First-principles data

Within binary-encounter-Bethe (BEB) theory on Hartree-Fock orbitals with an ωB97M-V threshold, gaseous NiCl2(cod) (name: dichloro(1,5-cyclooctadiene)nickel) (remark: not checked against measurements; Hartree-Fock's electronic state may differ from DFT's) is found to have a total ionisation cross section σ$_{ion}$ for 70 eV electrons of 26.4 Å², a total ionisation cross section σ$_{ion}$ for 100 eV electrons of 25.9 Å², a total ionisation cross section σ$_{ion}$ for 200 eV electrons of 20.9 Å², a total ionisation cross section σ$_{ion}$ for 500 eV electrons of 12.5 Å² and a total ionisation cross section σ$_{ion}$ for 1000 eV electrons of 7.70 Å².

The reaction BuPO3H2 → O2P(OH)Bu* + H* (by O-H scission; BuPO3H2 = butylphosphonic acid) on clean copper (111) surface (1.48 nm² supercell, gas pressure 10 Pa) was studied in transition-state theory on optB88-vdW//r2SCAN+rVV10 (remark: r2SCAN+rVV10 missed its lab check on sticking probabilities), where its Arrhenius activation energy E$_a$ with the adsorbed state as initial state, T = 250 °C equals 0.57 eV, its log10 of the rate constant from the adsorbed state in s⁻¹ at 250 °C equals 7.7, its log10(k_−1/s⁻¹) for the reverse step at 250 °C equals 5.7 and its base-10 logarithm of the reactive sticking coefficient, 250 °C equals -0.4.

the gas-phase dissociation HfMeF → HfMe + F was studied in PBE0-D3(BJ)//ωB97X-D3(BJ) (remark: not checked against measurements; the spin-orbit correction may lower a closed shell slightly too much), where its bond cleavage energy at 0 K equals 6.67 eV.

Within HSE, Mn on Zr's site in monoclinic ZrO2 [P21/c] (remark: this method missed its lab check on levels) is found to have an emission FWHM at room temperature for hole capture in charge state -2 of 0.75 eV.

Within RPBE//r2SCAN+rVV10, the reaction Hf(CO)* + CO(g) → Hf(CO)2* at a top Hf atom (originally bonded to already come out onto the surface, 6.3 Å from its site, and has 6 F) on fluorinated monoclinic HfO$_2$($\bar{1}$11) surface at a F coverage of 18.3 nm⁻² (on a reconstructed surface, cell area 1.31 nm²) (remark: not checked against measurements; a state may be metastable; the surface has many rebuilt forms, and lower ones may exist; the surface is metastable, as it has a lower form) is found to have a ΔE$_{rxn}$ for the ligand-uptake step of -0.35 eV.

Within PBEsol ΔSCF on r2SCAN+rVV10 geometries, a Hf atom (in C9H24HfN3; bonded to 3 N, H and 2 C, and to N of the surface) of the adsorbed product of the step Hf(NEtMe)4 → Hf(NEtMe)3* + NEtMe* on bare β-Si3N4(0001) (coverage 0.67 per nm²) (remark: not checked against measurements; the surface is metastable, as it has a lower form; the product may have lower forms; less sure, as electrons probably drifted into a level that the hole pulls down; less sure for a transition metal in a compound) is found to have a Hf 4f7/2 binding energy minus that of Hf coordinated to 4 N in gas-phase TEMAHf of 2.49 eV.

Within r2SCAN-D4//ωB97X-D3(BJ), the dissociation of SiCl$_3$(OCH$_2$CF$_3$) into SiCl$_2$(OCH$_2$CF$_3$) and Cl in the gas phase (remark: not checked against measurements) is found to have a bond cleavage energy at 0 K of 4.65 eV.

Within r2SCAN+rVV10//rev-vdW-DF2, the reaction IrCl3* → IrCl2* + Cl* on Ir(111) (remark: this method puts whole depositions too far uphill; a bond is so stretched that an adsorbate may be little more than its pieces) is found to have a reaction energy relative to isolated adsorbed species, without coadsorbate interactions of -0.35 eV.

Within rev-vdW-DF2, HCOO adsorbed on Mo(110) already carrying 10.7 O adatoms per square nanometre (slab area 1.12 × 10⁻¹⁴ cm² per cell) (remark: the layer has a lower arrangement that the search missed) is found to have a sum of net atomic Bader charges over the adsorbate of -0.62 e, an adsorption-induced work function change of -0.29 eV and a maximum harmonic vibrational wavenumber of the adsorbate of 3011 cm^-1.

Within r2SCAN on r2SCAN+rVV10 geometries, a surface Si atom (bonded to 3 Si, and to Cl of the adsorbate; level with the adsorbate-free surface's top heavy atom) beside the adsorbed product of the step Si-H* + MoCl5 → Si-Cl* + MoHCl4 on Si(100)-(2×1) with the dangling bond of every dimer atom saturated by one H (θ = 0.85 nm⁻²) (remark: the product may have lower forms) is found to have a ground-state partial charge on Si from Bader analysis of 0.53 e and a q$_{Bader}$(Si) with the core hole (hole charge included) of -0.55 e.

Br⁻ formation via the gas-phase ion-pair process NBr + e → Br⁻ + N⁺ + e was studied in r2SCAN-D4//ωB97X-D3(BJ) (remark: not checked against measurements), where its thermodynamic threshold (T = 0 K) equals 13.89 eV.

the coincidence interface of IrAl(110) with O-terminated α-quartz SiO2(0001) (10:6 lattice match, 0° rotation, strains of 1.4% and -0.6% in SiO$_2$) was studied in GGA-PBEsol (remark: the same calculation in r2SCAN missed its lab check; an idealized interface; a lower structure may exist; the partner has distorted; the bare oxygen-rich face may have a lower form), where its work of adhesion equals 4.95 J/m^2 and its work of separation for cleavage at the interface, each surface retaining its interfacial atoms equals 6.03 J/m^2.

wurtzite GaN co-doped with Mg (16.7% of cation sites) and Nb (8.33% of cation sites) (σ = 0, monodomain, single SQS configuration, Ga$_{36}$Mg$_8$Nb$_4$N$_{48}$) was studied in GGA-PBEsol (remark: the same calculation in r2SCAN+rVV10 missed its lab check), where its piezoelectric modulus d$_{33}$ equals 5.1 pm/V, its piezoelectric modulus d$_{31}$ equals -2.2 pm/V, its piezoelectric modulus d$_{15}$ equals -3.4 pm/V and its d33,f (clamped film, along c) equals 3.64 pm/V.

The reaction O-H* + Hf(NO3)4 → O-Hf(NO3)3* + HNO3 on methylated a-SiO$_2$ slab modeling SiOCH, bearing 2.8 Si-CH$_3$ groups and 1.4 OH groups per nm² (1.45 nm² supercell, gas pressure 10 Pa) was studied in transition-state theory on r2SCAN+rVV10 (remark: this method missed its lab check on sticking probabilities; one patch of a glass that a learned potential made; other bonds change too; the product isn't quite the equation's; the saddle covers only an earlier part of the step; the slab may have a lower form), where its log10 of the net rate per site in s⁻¹ at 150 °C, ignoring competing reactions equals 3.6, its log10 of the net rate per site in s⁻¹ at 250 °C, ignoring competing reactions equals 2.5, its log10 of the net rate per site in s⁻¹ at 350 °C, ignoring competing reactions equals 1.7 and its log10 of the net rate per site in s⁻¹ at 450 °C, ignoring competing reactions equals 1.1.

Within ωB97M-V/SMD//B3LYP-D4, the aqueous cleavage of the Ge-Si bond of Ge(SiH3)F2-SiH3 (a cluster model of SiGe) by water (3 further explicit waters, in pure water, direct path with no adduct) (remark: this method missed its lab check; ωB97M-V's barriers for Ge and SiGe are far above those from measured etch rates) is found to have a ΔG‡ at 25 °C (maximum rise in G from the reactants or any prior minimum) of 161.0 kJ mol⁻¹ and a common logarithm of the transition-state theory (TST) rate per bond per second in pure water at 25 °C of -15.4.

The etch step *Ag + *Br → AgBr(g) (the Ag is an adatom, and takes Br from the terrace) on Ag(111) with a terrace Br coverage of 0.9 nm⁻² (periodic surface cell, 1.15 nm² in area) was studied in r2SCAN+rVV10 (remark: not checked against measurements), where its ΔE$_r$ for forming the separated products equals 2.49 eV, its ΔE$_r$ for forming the adsorbed products, before they desorb equals -0.01 eV and its product desorption energy equals 2.50 eV.